Computed values

compound  space group  system  method  remark  result
amorphous Ga-Zn oxide (Ga:Zn = 1:2)  -  Zn atom (bonded to 4 O; 3.77 Å from the defect) at an O vacancy (charge 0; the missing O was bonded to 3 Ga; nearest metals Ga at 1.4 Å, Ga at 1.7 Å, Ga at 2.4 Å, Zn at 3.4 Å and Zn at 3.7 Å)  HSE06 on r2SCAN geometries  such values missed their lab check; a learned potential made the glass; includes a lasting rearrangement of the glass  quadrupole coupling C_Q of ⁶⁷Zn -14.6 MHz
tantalum metal  Im-3m  Ag randomly substituted for Ta, 6.0 for every 100 atomic sites of the perfect crystal  DFT-PBEsol  -  shortest distance from Ag to the nearest Ag 2.80 Å; shortest distance from Ag to the nearest Ta 2.82 Å; shortest distance from Ta to the nearest Ta 2.72 Å
amorphous In-Ga-Zn oxide (In:Ga:Zn = 5:1:6)  -  O atom (neighbours Ga at 1.91 Å (which has 3 O), In at 2.10 Å (5 O), In at 2.20 Å (5 O); 3.1 Å from the defect) at an O vacancy with one H 2.0 Å away (charge -1; as H on metal; the missing O was bonded to 1 In, 1 Ga and 1 Zn; the metals nearest to the vacant site are Zn at 1.6 Å, Ga at 1.7 Å, In at 2.3 Å, Zn at 3.4 Å and In at 3.4 Å)  r2SCAN ΔSCF  not checked against measurements; a learned potential made the glass; it may ionize in a larger cell; metals trap two of the electrons, and in HSE06 such forms are almost never as stable as charge +1; without the cell's charged background, about 0.2 eV higher per unit of positive charge  core-level O 1s binding-energy shift (relative to its element's mean in the defect-free film) -0.65 eV
(NH2 + H)/Si(100)-(2×1) (one pair per dimer, all NH2 on one side of the row)  -  I atom (bonded to Si) of intact adsorbed SiH2I2, adsorbate coverage of 0.85 per nm²  r2SCAN+rVV10  at best metastable, as a reacted form is lower  bond length I-Si 2.50 Å; height above the adsorbate-free surface's top heavy atom 2.2 Å
baddeleyite-type hafnia  -  substitutional Cd on the Hf site, charge -1, spin 1/2, about C1 symmetry, nucleus: Hf with 7 O at 2.04 to 2.25 Å, 2.13 Å from the atom with the most spin  DFT-HSE06  this charge is never the stable one; the isotropic part lacks core polarization  isotropic ¹⁷⁷Hf hyperfine coupling a -17.4 MHz; axial ¹⁷⁷Hf hyperfine coupling b (A∥ = a + 2b) -0.76 MHz
alpha-cristobalite SiO2 (101) surface carrying 4.9 × 10¹⁴ single silanols/cm²  -  band of the symmetric Hf-Cl stretch of Cl bonded to Hf (mixed with the skeletal bend at Hf bonded to three Cl and three O; one mode per cell) at the reacting site after the step Ta-O-H* + HfCl4 → Ta-O-HfCl3* + HCl (earlier: TaCl5 binds at O-H and loses Cl as HCl, then H2O replaces the grafted group's Cl with OH, releasing HCl (four times)), A_cell = 1.6 nm²  DFT-PBEsol  such values missed their lab check in r2SCAN+rVV10; the product may have lower forms; less sure, as it couples to atoms that were held  harmonic wavenumber 330 cm-1
cubic boron arsenide  F-43m  As-As pair (As_B–As_B), ground-state configuration in each charge state  HSEsol  not checked against measurements  transition level above valence band (+1/0) 0.95 eV; pressure coefficient of the transition level's height above the valence band (+1/0) -2 meV/GPa; pressure coefficient of the transition level's depth below the conduction band (+1/0) -5 meV/GPa
amorphous InGaZnO_x (In/Ga/Zn molar ratio 1/4/1)  -  O atom (bonded to 1 In, 1 Ga and 1 Zn; 3.71 Å from the defect) at an O vacancy holding one H (charge -1; as H on metal; the missing O was bonded to 1 In, 1 Ga and 1 Zn; nearest metals Ga at 1.7 Å, In at 2.0 Å, Zn at 2.2 Å, Ga at 3.2 Å and Ga at 3.7 Å)  HSE06 on r2SCAN geometries  such values missed their lab check; a learned potential made the glass; metals trap two of the electrons, and in HSE06 such forms are almost never as stable as charge +1  quadrupole coupling C_Q of ¹⁷O 4.80 MHz